With HSE06, we obtain for strontium zirconate (space group Cmcm) a longest O–neighbour distance in the first coordination sphere of 2.096 Å.
With r2SCAN+rVV10, we obtain for lead oxalate (space group C2/c) (-0.8% biaxial strain in the (010) plane) a longest O–neighbour distance in the first coordination sphere of 1.266 Å and an ε⊥ (normal to the (010) plane) of 0.840 %.
With HSE06+D3, we obtain for CrO₂Cl₂ (space group P2₁) (at 1.5 GPa) a longest O–neighbour distance in the first coordination sphere of 1.551 Å and a relative change in volume ΔV/V0 of -13.78 %.
With r2SCAN+D3(BJ), we obtain for AgNCO (space group Cmcm) (at 6 GPa) a longest O–neighbour distance in the first coordination sphere of 1.241 Å and a relative change in volume ΔV/V0 of -14.57 %.
With HSE06, we obtain for Mg₂VO₃ (space group Immm) (+2% uniaxial strain along [010]) a longest O–neighbour distance in the first coordination sphere of 2.170 Å and a mean transverse normal strain of -0.375 %.
With HSE06+D3, we obtain for C16H11BrO (space group P21/c) (at 1.5 GPa) a longest O–neighbour distance in the first coordination sphere of 1.214 Å and a relative change in volume ΔV/V0 of -9.793 %.
With HSE06, we obtain for scandium oxide (space group Pbca) (+3.6% biaxial strain in the (100) plane) a longest O–neighbour distance in the first coordination sphere of 2.306 Å and an ε⊥ (normal to the (100) plane) of -2.697 %.
With PBEsol, we obtain for CdSiO3 (space group P21/c) (-2% uniaxial strain along [010]) a longest O–neighbour distance in the first coordination sphere of 1.664 Å and a mean transverse normal strain of 0.723 %.
Calculations on Ti3VO8 (space group C222) with r²SCAN yield a longest O–neighbour distance in the first coordination sphere of 1.982 Å.
Calculations on monoclinic Y2O3 (space group C2/m) (at 20 GPa) with r²SCAN yield a longest O–neighbour distance in the first coordination sphere of 2.541 Å and a relative change in volume ΔV/V0 of -10.54 %.
With r²SCAN, we obtain for HfWO₅ (space group C2/m) (+1% uniaxial strain along [001]) a longest O–neighbour distance in the first coordination sphere of 2.263 Å and a mean transverse normal strain of -0.413 %.
Calculations on MgVO3 (space group Cmcm) (-1% biaxial strain in the (010) plane) with r²SCAN yield a longest O–neighbour distance in the first coordination sphere of 2.030 Å and an ε⊥ (normal to the (010) plane) of 0.845 %.